Simulation summary

Task: estimate the r²SCAN result for wurtzite Al₀.₆₇Sc₀.₃₃N co-doped with Hf on 4.17% of cation sites and C on 4.17% of anion sites (stress-free, one quasi-random Al30Sc16Hf2C2N46 cell, uniform polarization reversal through the layered hexagonal structure) (remark: the same calculation in r2SCAN+rVV10 missed its lab check; real films switch at far lower fields).
Answer: ideal coercive field from the steepest point of the switching energy profile, forward 12.2 MV/cm and backward-switching intrinsic Ec, from the steepest gradient of the energy–polarization path 11.6 MV/cm

Q: What does r²SCAN give for wurtzite Al₀.₇₅Sc₀.₂₅N doped with O (6.25% of anion sites), charge-compensated by cation vacancies (2.08% of cation sites) ((0001) film at +2% biaxial strain, one quasi-random Al35Sc12N45O3 cell, uniform polarization reversal through the layered hexagonal structure) (remark: not checked against measurements)?
A: The transition-state energy for polarization switching, relative to the initial polar state is 171.8 meV per formula unit and the total energy change on polarization reversal with the dopant configuration frozen is 9.7 meV per formula unit.

Q: What does RPBE//rev-vdW-DF2 give for the reaction CH2CHCH2* → CH2CHCH* + H* on Pt(111) (remark: not checked against measurements)?
A: The reaction energy with each species adsorbed separately is 0.25 eV.

Task: estimate the r2SCAN+rVV10 result for a single ruthenium adatom at a B step with a triangular microfacet on Ru(0001), with Sn in every third edge site (remark: this method missed its lab check on barriers; the program warned about an electronic state; functionals disagree on its spin; the slab's magnetism may be an artefact; the added element's arrangement is assumed).
Answer: activation energy for step descent via the exchange mechanism, starting at the upper edge 0.371 eV and Ehrlich–Schwoebel barrier for exchange (step-descent saddle energy minus terrace saddle energy) 0.101 eV

Task: estimate the G0W0@ωB97X-D3(BJ)//ωB97X-D3(BJ) result for gaseous SiF2(NMe2) (name: (dimethylamido)difluorosilicon) (remark: not checked against measurements).
Answer: ionisation energy of occupied level 1, counted from the highest, degenerate levels grouped 8.6 eV, ionisation energy of occupied level 2, counted from the highest, degenerate levels grouped 9.6 eV, ionisation energy of occupied level 3, counted from the highest, degenerate levels grouped 10.4 eV, ionisation energy of occupied level 4, counted from the highest, degenerate levels grouped 13.5 eV, ionisation energy of occupied level 5, counted from the highest, degenerate levels grouped 13.8 eV and ionisation energy of occupied level 6, counted from the highest, degenerate levels grouped 14.5 eV

Task: estimate the HISS result for fluorine substituting for oxygen in amorphous indium gallium zinc oxide (In:Ga:Zn = 1:3:6) (at an O site originally bonded to Ga at 1.84 Å, Zn at 1.99 Å, Zn at 2.01 Å, Zn at 2.07 Å) (remark: a learned potential made the glass; not checked against measurements; one site in one model).
Answer: Fermi level, counted upwards from the conduction band minimum, at which the ion takes two electrons and parts into a neutral O vacancy and a distant ion (charge +1) 0.23 eV

Q: What does r2SCAN with HSE06 band edges give for the manganese interstitial (Mnᵢ) in HfO₂ (Pca2₁) (with the pure elements as reservoirs) (remark: a lower state may be missing; not checked against measurements)?
A: The defect formation energy E^f for a mid-gap Fermi level is 3.24 eV and the most stable charge state with the Fermi level at midgap is 2 e.

Q: What does RPBE//rev-vdW-DF2 give for SiH₂Cl₂* → SiHCl₂* + H* on Ni/Si-terminated NiSi(111) with 2.6 preadsorbed PF₃ per nm² (1.16 nm² cell) (remark: the barrier may be too high, as the path starts above the reactants' lowest state; the layer rearranges into a higher form than its reference, and a lower one may exist; it binds differently on the clean surface)?
A: The transition-state energy relative to that on the clean surface, both referenced to the gas phase is 1.13 eV.

Task: estimate the ωB97M-V/C-PCM//B3LYP-D4 result for the aqueous cleavage of the Si-O bond of Si(OSiH3)2(CH3)-OSiH3 (a cluster model of a low-k organosilicate) by water (helped by acetic acid) (3 further explicit waters, etchant at 1 mol/L, associative path) (remark: this method missed its lab check; in ωB97M-V/SMD it lies below a neighboring minimum, so is no barrier from that side).
Answer: Gibbs free energy change at 25 °C from the separated reactants to transition state 1 (Si-O bond-forming step) 80.4 kJ/mol

Q: What does HSE06-D3(BJ)//r2SCAN+rVV10 give for the reaction Li* + F* + CH3COOH(g) → Li vacancy + Li(CH3COO)(g) + HF(g) at a top Li atom (originally bonded to 5 F) on LiF(100) (1.18 nm² cell) (remark: r2SCAN+rVV10 missed its lab check on which materials etch)?
A: The overall reaction energy per atom removed is 3.81 eV.

Task: estimate the r2SCAN ΔSCF on r2SCAN+rVV10 geometries result for a C atom (in C2H7O3Ti; bonded to 3 H and O; one of 2 alike) of the adsorbed product of the step O-Ti(OMe)3* + H2O → O-Ti(OH)(OMe)2* + MeOH (earlier: Ti(OMe)4 monomer binds at O-H and loses OMe as MeOH) on hydroxylated anatase TiO₂(001) at a terminal OH coverage of 4.7 nm⁻² (coverage 0.78 per nm²) (remark: not checked against measurements; the real surface's full reconstruction is left out; the product may have lower forms).
Answer: core-level C 1s binding-energy shift (relative to C bonded to 3 H and O in gaseous Ti(OMe)4) -0.35 eV, initial-state part of the C 1s shift (relative to C bonded to 3 H and O in gaseous Ti(OMe)4) 0.73 eV and final-state (screening) part of the C 1s shift (relative to C bonded to 3 H and O in gaseous Ti(OMe)4) -1.08 eV

Task: estimate the PBEsol on r2SCAN geometries result for Cd in solid solution in CTi (Fm3̄m) (rich limits set by the pure elements or spontaneous vacancies, ignoring other compounds) (remark: the same calculation in r2SCAN missed its lab check; this route is in doubt).
Answer: activation energy for Ti-vacancy-mediated diffusion at equilibrium under Ti-rich conditions, referenced to the most stable site 8.75 eV and activation energy for Ti-vacancy-mediated diffusion at equilibrium under C-rich conditions, referenced to the most stable site 6.74 eV

Q: What does HSE give for interstitial hydrogen near the interface between Al₂O₃ and Ge(001) (0.9 Å into the amorphous Al2O3 from interface 1, the upper (001) face of Ge against Al2O3, bonded to 1 O at charge +1, bonded to 1 O at charge -1) (remark: one site in one model)?
A: The M_tot (spin) for charge state +1 is 0.00 μ_B, the minimum bond length at the H atom (H–O bond), charge state +1 is 0.989 angstrom and the q_IAO(H), charge state +1 is 0.39 e.

Q: What does binary-encounter-Bethe (BEB) theory on G0W0 levels//ωB97X-D3(BJ) give for gaseous IrMe (name: methyliridium) (remark: not checked against measurements)?
A: The kiz (Maxwellian, Te = 2 eV) is 7.8e-16 m³/s, the kiz (Maxwellian, Te = 3 eV) is 4.7e-15 m³/s, the kiz (Maxwellian, Te = 5 eV) is 2.4e-14 m³/s and the kiz (Maxwellian, Te = 10 eV) is 9.7e-14 m³/s.

Q: What does rev-vdW-DF2 give for an ordered monolayer of the carboxylic acid C12H24O3 (R-COOH → RCOO* + ½ H2, R = 11-hydroxyundecyl) on pristine Ag(111) (5.56 molecules per nm², 2 per cell) (remark: this kind of calculation missed its lab check)?
A: The film thickness from the topmost atom of the uncoated substrate to the topmost atom of the monolayer, ignoring hydrogen is 16.2 angstrom.

Task: estimate the r2SCAN+rVV10 with PBEsol's Born charges and ε∞ result for (Bi, Na) co-doped SrZrO₃ perovskite (1 Bi and 1 Na on Sr sites per 8 f.u.) (lowest arrangement found, stress-free, space group P1, pseudocubic axes a ≤ b ≤ c, single domain at 0 K and fixed strain) (remark: not checked against measurements; functionals give different space groups; the cell is polar, so this may be a frozen ferroelectric's response).
Answer: εr along c between E = −1 and +1 MV/cm 41.5, field-induced polarization at 1 MV/cm along c (stiffer field polarity) 3.51 μC/cm² and U_stored (1 MV/cm, E ∥ c, stiffer polarity) 1.74 J/cm³

Q: What does HSE give for a nitrogen-for-arsenic substitution complexed with the hydrogen interstitial (N_As–Hᵢ) in zinc-blende AsGa (net spin 1 μB at charge 0 and 0 μB at charge -1, in a metastable form at charge -1) (remark: from an extrapolated curve; such barriers missed their lab check, and real ones can be far lower)?
A: The Eb,p (classical, CC diagram, q = -1 before capture) is 0.83 eV.

Task: estimate the ωB97M(2) with measured sublimation enthalpies result for the reaction W(CO)6(g) + 6 H2O(g) → W(s) + 6 CO2(g) + 6 H2(g) (remark: the same calculation in ωB97M-V missed its lab check).
Answer: enthalpy of reaction at 298 K 0.75 eV

Q: What does r²SCAN give for S-doped BAs (F-43m, 6.25% of As sites substituted, 2.3×10²¹ cm⁻³) (periodic array of neutral dopants, at the undoped r2SCAN lattice, no spin-orbit coupling) (remark: not checked against measurements)?
A: The εF − εc for the undoped host with a jellium background at matched electron concentration is 0.442 eV.

Task: estimate the r²SCAN result for Pb substituting for Al at the Σ9 (221)[11̄0] symmetric tilt grain boundary in fcc Al (one Pb atom per 0.48 nm² of boundary, pulled along its normal at 0 K with the lateral lattice held, 80-site bicrystal 5.6 Å across at its narrowest with boundaries 14 Å apart, strain counted from the clean bicrystal's length) (remark: a rearranged structure's, as it gave way in part first, so it may depend much on the loading steps).
Answer: length of the most elongated Al–Al bond at the maximum stress 6.52 angstrom, maximum cavity radius at peak stress, measured to the closest nucleus 3.4 angstrom and maximum lateral displacement between neighbouring atoms at peak stress 2.3 angstrom

Task: estimate the LAK on r2SCAN geometries result for a Zn atom (bonded to 4 O; 3.10 Å from the defect) at an O vacancy (charge 0; the missing O was bonded to 2 Ga and 1 Zn; nearest metals Ga at 1.3 Å, Ga at 1.5 Å, Zn at 2.6 Å, Zn at 3.1 Å and Zn at 3.1 Å) in amorphous gallium-zinc oxide (1:5 Ga:Zn) (remark: such values missed their lab check; a learned potential made the glass).
Answer: ⁶⁷Zn quadrupole coupling C_Q (eQV_zz/h) 11.6 MHz

Task: estimate the ωB97M-V/C-PCM//B3LYP-D4 result for the Si–N bond-breaking reaction of Si(NH₂)(OH)₂-N(SiH₃)₂ (a cluster representing silicon nitride) with F⁻ and NH₄⁺ in water (3 further explicit waters, etchant at 1 mol/L, its parts already together, associative path) (remark: this method missed its lab check).
Answer: ΔG(INT3, adduct) vs. separated reactants at 25 °C 20.1 kJ/mol, G(TS4) − G(separated reactants) for Si-N cleavage at 25 °C 31.7 kJ/mol and ΔG of the product complex vs. separated reactants (25 °C) -36.7 kJ/mol

Task: estimate the r2SCAN+rVV10//rev-vdW-DF2 result for the reaction CH* → C* + H* on Ir(100) (remark: not checked against measurements).
Answer: reaction energy with each species adsorbed separately 0.01 eV

Task: estimate the optB88-vdW//rev-vdW-DF2 result for the reaction Zr(C₂H₅)F₃* + H* → ZrF₃* + C₂H₆* on Al-terminated D023-ZrAl₃(110) (remark: this method puts whole depositions too far uphill).
Answer: reaction energy with each species adsorbed separately 0.36 eV

Q: What does transition-state theory on r2SCAN+rVV10 give for one Bi adatom at the A step of Zn(0001), the step with a square microfacet (remark: this method missed its lab check on barriers)?
A: The terrace site-to-site jump frequency per path at 25 °C is 2.9e+10 s⁻¹ and the terrace site-to-site jump frequency per path at 100 °C is 6.2e+10 s⁻¹.

Q: What does HISS give for a Si dangling bond (backed by three Si, a centre of the Pb family) near the interface of interface between SiO₂ and Si(001) (0.9 Å into the Si from interface 1, total charge -1, reaction: Si-H + H in a bond of the channel → bare Si + H2) (remark: one path at one site in one model; the bonds that change differ from those named; the reactants have a lower arrangement; the same calculation in HSE06 missed its lab check)?
A: The energy of the initial state relative to the neutral dangling bond alone, H2 in the gas and an electron at the conduction edge of Si is 0.03 eV.

Task: estimate the HSE06 on r2SCAN geometries result for Ta_Si at a 30° Si-core Shockley partial on the (0001) basal plane of CSi (P6₃mc) (4H polytype, Burgers vector 1/3⟨1-100⟩, line along ⟨11-20⟩, glide plane (0001), core structure: glide set, with its core atoms paired along the line, one defect per 12.3 Å of line) (remark: the same calculation in r2SCAN missed its lab check in Si).
Answer: defect–dislocation binding energy for q = +1, positive for attraction 0.75 eV and defect–dislocation binding energy for q = 0, positive for attraction 1.15 eV

Task: estimate the PBEsol ΔSCF on r2SCAN+rVV10 geometries result for a Cl atom (in ClF; bonded to F, and to O of the surface) of reacted ClF3 (split into ClF2 (on In and O) and F (on In)) on (111)-oriented bixbyite In₂O₃ with a bare surface (coverage 0.56 per nm²) (remark: not checked against measurements; other products may be lower; less sure, as electrons probably drifted into a level that the hole pulls down).
Answer: ΔEB(Cl 2p3/2) relative to Cl bound to 3 F in ClF₃(g) -3.68 eV

Task: estimate the HSE result for As on N's site next to Fe on Ga's site in wurtzite GaN (P63mc) (charge +2, spin 5/2, about Cs symmetry, nucleus: Fe with 3 N at 1.91 Å and 1 As at 2.32 Å, part of the defect and with the most spin) (remark: transition-metal guests' couplings missed their lab check; a state with opposed spins is lower; not HSE06's ground state; the orbital term is left out, and may be large).
Answer: isotropic ⁵⁷Fe hyperfine coupling constant A_iso -9.02 MHz and axial component T of the ⁵⁷Fe hyperfine tensor (A∥ = a_iso + 2T) -2.30 MHz

Task: estimate the r2SCAN+rVV10 result for a single Ni adatom on monolayer 1T-SnS2 (remark: this method missed its lab check on barriers; may depend on the cell and k-mesh).
Answer: surface migration energy by the hopping mechanism, easiest direction 1.612 eV

Task: estimate the harmonic transition-state theory on RPBE//rev-vdW-DF2 result for the reaction Cu(iPr-amd)* → Cu(CH3CH(CH2)NC(CH3)NCH(CH3)CH3)* + H* on Al-terminated θ-CuAl2(001) precovered with 5.5 C2H5 per nm² (1.83 nm² cell, iPr-amd: N,N'-diisopropylacetamidinate) (remark: the surface itself rearranges; the layer rearranges into a higher form than its reference, and a lower one may exist; may be too fast, as any rise to the separated fragments isn't counted).
Answer: log10(sr) at 300 °C, with sr the reactive sticking coefficient without blocking by the layer -35.8

Task: estimate the HISS result for a silicon vacancy close to the Si(001)/Si₂N₂O interface (0.9 Å into the Si from interface 2, at a site bonded to 1 N + 1 O + 2 Si) (remark: one site in one model; its rebonding leaves an atom further out short of a bond; a broken-symmetry spin state; the same calculation in HSE06 missed its lab check).
Answer: effective electron correlation energy, U_eff, of the defect in charge state +1 0.32 eV